First-principles data

1. NbTaW2 [Cmm2]: rev-vdW-DF2 heat of formation 0.0 eV atom⁻¹
2. TaNbCN [P3m1]: DFT-PBEsol heat of formation -0.4 eV atom⁻¹
3. Hf2VCN2 [P3m1]: PET-OMat-S (machine-learned potential) heat of formation -1.3 eV atom⁻¹
4. BeZnSeTe [No. 160]: MS2 (remark: doubtful: it includes the strain energy of another functional's geometry) heat of formation -0.6 eV atom⁻¹